Calculated properties

A surface N atom (bonded to 3 Si; 2.7 Å below the surface's top heavy atom; one of 12 alike) of β-Si3N4(0001) with 6.0 F and 6.0 NH per nm² was studied in r2SCAN+rVV10, where its shortest N–Si bond length equals 1.72 Å and its maximum bond distance r_max(N–Si) equals 1.73 Å.